DFT results

[RPBE at r2SCAN's lattice] ZB GaAs, As_Ga-Be_Ga pair, charge 0, Cs symmetry, local vibrational mode: the highest of 3: harmonic vibrational frequency (64-site supercell, single k-point) = 500 1/cm